Simulation summary

DFT-PBE run on cubic antiperovskite Ca3SnO finished: frequency of the lowest Γ-point optical mode (negative values denote imaginary frequencies) = 103.0 1/cm